Calculated properties

[r²SCAN] CaAu5 in #216 (remark: metallic, and in good metals electrons carry most of the heat): κ_el at 300 K from the Wiedemann–Franz relation = 24 W m-1 K-1, K/μ = 3.89, longitudinal sound velocity = 3.26 km s⁻¹, transverse wave speed c_T = 1.43 km s⁻¹, v_m = 1.61 km s⁻¹, Debye temperature θ_D = 177 K, minimum lattice contribution to the thermal conductivity = 0.47 W m-1 K-1
[r²SCAN] Ti5Ru6Sb in #71: ε_2^inter(3 eV) = 28, ε_2^inter(5 eV) = 14
[r²SCAN] HfPd2Pt in #63: electronic density of states N(E_F) with SO coupling = 0.24 per eV per atom
[r²SCAN+U+rVV10 shifted to the HSE06 gap] krautite (MnHAsO4·H2O): long-wavelength index of refraction = 1.67, high-frequency dielectric constant = 2.80, index of refraction at 589 nm = 1.69, birefringence in the long-wavelength limit = 0.042, 589 nm birefringence = 0.046, V_d = 46; vs expt.: refractive index 1.639 (krautite, at 589 nm, middle principal value)
[r²SCAN] DyPd2Si2 in I4/mmm: Drude plasma energy ħΩ_p = 5.63 eV, rms Fermi velocity ⟨v_F²⟩^(1/2) = 7.06 ×10⁵ m/s, ρ_0λ product = 11.2 ×10⁻¹⁶ Ω m², smallest intraband plasma frequency = 4.80 eV, largest intraband plasma frequency = 7.00 eV, figure of merit ρλ along the optimal transport axis = 7.62 ×10⁻¹⁶ Ω m²
[r²SCAN] Fe2CrAl in #123: ε_2^inter(0.5 eV) = 39, ε_2^inter(0.75 eV) = 54, ε_2^inter(1 eV) = 46, ε_2^inter(1.25 eV) = 33, ε_2^inter(1.5 eV) = 24, ε_2^inter(2 eV) = 26
[r²SCAN] BaPr2PdO5 in P4/mbm: ⟨V_Bader⟩(Ba) = 23.6 Å3, ⟨V_Bader⟩(Pr) = 16.2 Å3, ⟨V_Bader⟩(Pd) = 16.8 Å3, ⟨V_Bader⟩(O) = 13.1 Å3
[r²SCAN + SOC] ordered KBr0.75Cl0.25 in #221: valence-band spin-splitting energy = 0.00 meV, valence-band linear Rashba/Dresselhaus spin-splitting coefficient = 0.00 eV Å, conduction-band spin splitting = 0.00 meV, spin-splitting parameter α of the conduction band = 0.00 eV Å
[r²SCAN] Li2YTl in #225: formation energy = -0.3 eV/atom
[r²SCAN] Rb2Al2V2O9 in #2: electron DOS mass m_de = 11 mₑ, effective density of states at the conduction band edge at 300 K = 9e+20 cm^-3, energy separation to the next conduction band = 0.10 eV, effective mass (holes) = 10 mₑ, hole density-of-states effective mass = 12 mₑ, effective density of states for holes at T = 300 K = 1e+21 cm^-3
[r²SCAN] CrMn2Zn in #225: real dielectric function ε_1(633 nm) = 1.9, dielectric loss factor ε″ at 633 nm wavelength = 6.4
[r²SCAN] Ba2PtGa3 in #69: wavelength of the dip in reflectivity = 410 nm, dip reflectivity R_dip = 30 %
[r²SCAN+rVV10] Rb2K3S3 in #87: hole effective mass in the ab plane = 9.4 mₑ, hole effective mass along c = 5.3 mₑ
[r²SCAN+U] Ca3CeV4O12 in Pm: Bader partial charge averaged over Ca sites = 1.61 e, Bader partial charge averaged over Ce sites = 2.19 e, Bader partial charge averaged over V sites = 2.14 e, Bader partial charge averaged over O sites = -1.30 e
[r²SCAN+U] NaTl2V3F12 in R-3m: effective density of states for holes at T = 300 K = 2.5e+20 cm^-3, energy separation to the next valence band of the same spin = 0.23 eV, energy separation between the spin-up and spin-down valence-band maxima = 2.69 eV
[r²SCAN] Ba2MgC6O6N6 in #148: electron DOS mass m_de = 4.1 mₑ, effective density of states at the conduction band edge at 300 K = 2e+20 cm^-3, energy separation to the next conduction band = 0.17 eV, effective mass (holes) = 9.8 mₑ, hole density-of-states effective mass = 15 mₑ, effective density of states for holes at T = 300 K = 1.4e+21 cm^-3